Calculated properties

crystal	method	remark	result
Os (0001)/ζ-Fe2N-structured Mo2C (111) stack	r2SCAN+rVV10	-	interface separation energy 4.20 J/m2; work of adhesion (limited to the metal's work of cohesion) 4.20 J/m2; Young contact angle θY 81.2 degrees; metal–substrate distance 1.76 Å
4H SiC (10-10) grown on AlN (10-10) (P63mc), fit 2	r2SCAN+rVV10 with HSE06 band edges	-	band offset VBM(film) − VBM(substrate) 0.756 eV; band offset CBM(film) − CBM(substrate) -1.75 eV
β-Al0.5In0.25Ga1.25O3/β-AlGa0.5In0.5O3 interface, coherently strained to (−201)-oriented β-AlGa0.5In0.5O3	a dielectric-dependent hybrid with spin–orbit coupling	this method failed a lab check: barrier for holes	band offset VBM(first layer) − VBM(second layer) -0.0105 eV
film of YAlO3 (100) (Pnma) on ScAlO3 (001) (Pnma)	r2SCAN+rVV10	-	work of separation per unit area 3.52 J/m2; closest atomic contact across the interface 1.87 Å; potential step due to the interface dipole -0.186 eV